{"compound": "RuO2", "space_group": "P42/mnm", "system": "S trapped at a vacancy of Ru, S next to 3 O", "method": "r2SCAN", "remark": "run without spin, though r2SCAN would give the crystal moments", "shortest S-O distance [Å]": 1.56, "distance of S from the nearest ideal Ru site (a vacated one) [Å]": 0.43}